Calculated properties

Within ωB97M-V//ωB97X-D3(BJ), the gas-phase reaction TaF(NH2)⁻ → Ta(NH2) + F⁻ (remark: not checked against measurements; a ground state's spin is unsure) is found to have a D(0 K) of 3.91 eV.